1. TaCrMo4C4 (tantalum chromium molybdenum carbide) (P2/m): WC calculated E_gap 0.00 eV
2. TiWCr2N2 (P4mm): r2SCAN+rVV10 calculated E_gap 0.00 eV
3. Pt6Ni5Al (C2/m), (100) surface, 19.4 Å film: DFT-PBEsol calculated E_gap 0.00 eV
4. Cd3Zn2S5, (100) film, about 8 Å thick ({110} on the underlying cubic axes), with O for the outermost S: sX-LDA calculated E_gap 1.74 eV